DFT results

- Al2Ti [Cmmm], jump of one host Al atom into a neighboring Al vacancy, 2.71 Å jump with fractional vector 0.5, -0.15, 0, from the 4j Al site to an equivalent one, with the a axis shorter than b: PBEsol + a wind-force scattering model (remark: the same calculation in r2SCAN missed its lab check; the scattering model may not suit this case; its sign is often wrong in transition metals) electron-wind parameter K = ρZ_wind for I ∥ jump vector, counted negative when the wind drives the atom along the electron flow 38 μΩ·cm
- oxidative reaction of HOCl with the Si–H bond of the silicon model cluster Si(SiH3)3–H in aqueous medium, one-step oxidation, [etchant] = 1 M, 3 extra explicit H2O: B3LYP-D4/C-PCM (remark: this method missed its lab check; B3LYP-D4 and ωB97M-V disagree, so the saddle may be misplaced) rise in G at 25 °C evaluated between the same two points as the ωB97M-V barrier 97.0 kJ mol⁻¹
- ScSn2 [#141], r2SCAN lattice parameters and atomic positions: r2SCAN + Boltzmann transport with a constant mean free path (remark: this method missed its lab check; so anisotropic that a polycrystal's value can lie far from the mean) initial slope dρ_H/dB of the ordinary Hall resistivity for B ∥ a at 295 K (negative if electron-like) -2.16 ×10⁻¹⁰ m³/C, 295 K low-field ordinary Hall coefficient (B along c, electrons negative, holes positive) -0.713 ×10⁻¹⁰ m³/C, ordinary R_H at 295 K (low-field limit, directional average, negative if electron-like) -1.68 ×10⁻¹⁰ m³/C
- WC [P-6m2], Ni migration by the vacancy mechanism, on W's site, paired with a vacancy of W: HSE06 on r2SCAN geometries (remark: not checked against measurements; a hybrid on so coarse a k-mesh is unreliable in a metal; activation energies built on it missed their lab check) E_m in the (001) plane 3.63 eV
- non-crystalline In-Zn oxide of metal composition In:Zn = 1:1, In atom (bonded to 6 O; 3.64 Å from the defect) at an O vacancy holding one H (charge +1; as H on metal; the missing O was bonded to 1 In and 3 Zn; nearest metals Zn at 1.9 Å, Zn at 2.0 Å, Zn at 2.1 Å, Zn at 2.7 Å and In at 3.0 Å): LAK on r2SCAN geometries (remark: such values missed their lab check, which had only other elements; a learned potential made the glass; includes a lasting rearrangement of the glass) quadrupole coupling constant C_Q of ¹¹⁵In -126 MHz
- β-Si3N4(0001) with 6.0 NH2 and 6.0 NH per nm², band of the bend of NH bonded to two Si (the highest in wavenumber of 3 such; one mode per cell) at the reacting site after the step N-H* + SiMe2(NMe2)2 → N-SiMe2(NMe2)* + HNMe2, 1.5 nm² cell: r2SCAN+rVV10 (remark: such values missed their lab check in r2SCAN+rVV10; the product may have lower forms) harmonic frequency 1258 1/cm
- Ir(PF3)3 adsorbate on IrSi(011) with Si termination, indexed with axes b < a < c: optB88-vdW//rev-vdW-DF2 (remark: the same calculation in rev-vdW-DF2 missed its lab check) formation energy relative to Ir(s), HF(g), PH3(g) and H2(g) -8.18 eV
- Mo3CoB3 [#63], r²SCAN geometry, a < b < c setting: PBEsol + Boltzmann transport with a constant mean free path (remark: the same calculation in r2SCAN missed its lab check; a component's sign depends on the scattering that is assumed) initial slope dρ_H/dB of the ordinary Hall resistivity for B ∥ a at 295 K (negative if electron-like) 1.61 ×10⁻¹⁰ m³/C, ordinary Hall coefficient R_0 at 295 K in a weak field parallel to b (negative for electron-like carriers) 0.263 ×10⁻¹⁰ m³/C, 295 K low-field ordinary Hall coefficient (B along c, electrons negative, holes positive) -1.55 ×10⁻¹⁰ m³/C, ordinary R_H at 295 K (low-field limit, directional average, negative if electron-like) 0.107 ×10⁻¹⁰ m³/C